First-principles data

crystal & space group & system & measured & method & remark & result \\
\hline
Pb$_{3}$Sn$_{3}$S$_{4}$Se$_{2}$ & P3m1, No. 156 & - & - & PBEsol & - & V/N 25.5 A^3/atom \\
Ti$_{3}$V$_{2}$CrN$_{6}$ & C2/m, No. 12 & - & - & r²SCAN & doubtful: the reference from which the result counts may be unsound & ΔE$_{mix}$ vs. R$\bar{3}$m TiCrN$_{2}$ and R$\bar{3}$m TiVN$_{2}$ -1.871 meV per atom \\
SnP & R3m & - & SnP (GeP type, tetragonal, I4mm): density = 5.68 g/cm³ (high-pressure phase quenched to ambient, powder X-ray diffraction) & r2SCAN+D3(BJ) & - & lattice parameter a 3.918 Å; length of lattice vector c 23.93 Å; mass density 4.687 g cm⁻³; avg. NN distance r$_{NN}$ 2.532 Å; average distance from Sn to its 4 nearest neighbors 2.613 Å \\
S & C2221 & +1.5% biaxial strain in the (001) plane & unstrained S (rhombic α, Fddd): density = 2.07 g/cm³ (293 K) & HSE06+D3 & - & lattice parameter a 5.504 Å; unit cell dimension b 8.637 Å; length of lattice vector c 4.841 Å; mass density 1.851 g cm⁻³; avg. NN distance r$_{NN}$ 2.007 Å; shortest bond length from S to its first coordination sphere 2.007 Å \\
Ru$_{2}$Ni$_{4}$Al$_{3}$Ge$_{3}$ & I4/mmm, No. 139 & - & - & PBEsol & - & polycrystalline transverse sound velocity 2.632 km/s; Debye temperature from elastic constants 381.2 K \\
tetragonal EuIO$_{4}$P$_{2}$ & P4/mmm & - & - & LDA+U+SOC & - & net spin moment 0.78 μB per atom \\
WPd4 & R-3m & - & - & r²SCAN & - & V/N 15.1 A^3/atom \\
CaZnP & C2/m, No. 12 & +2% uniaxial strain along [010] & - & HSE12s & without LO-TO splitting & highest optical phonon frequency at Γ 286 1/cm \\
Sn3SSe2 & C2/c & on the lattice of Pb3SSe2 & - & PET-OMat-S (machine-learned potential) & - & lowest optical-branch frequency at the BZ center (negative for an imaginary mode) -80.70 1/cm \\
Sc$_{3}$Ir$_{2}$Cu & Cmmm, No. 65 & - & - & r²SCAN & - & ρ(300 K) 12.5 uOhm cm \\
LaYNb$_{4}$Ru$_{6}$ & I4/mmm, No. 139 & - & - & WC & - & calculated energy band gap 0.00 eV \\
GeSi4C4Sn & P3m1 & - & - & r²SCAN & - & ΔH$_{f}$ 0.21 eV atom⁻¹ \\
YInSSe & R3m, No. 160 & - & - & PBEsol & - & bulk modulus K 38 GPa \\
AgGaCl$_{3}$Br & P1, No. 1 & - & - & mTASK & - & calculated energy band gap 5.01 eV \\
Zr2Ta3Ir & R-3m & - & - & r²SCAN & - & phonon resistivity ρ$_{ph}$ perpendicular to c at T = 300 K 20.78 uOhm cm; ρ$_{c}$ (phonon-limited, 300 K) 14.66 uOhm cm; λ$_{e}$-ph 0.202; mean free path of electrons at 300 K 14.37 nm \\
LiScC & F$\bar{4}$3m, No. 216 & - & - & PBEsol & - & conduction-band effective mass 0.71 m_e \\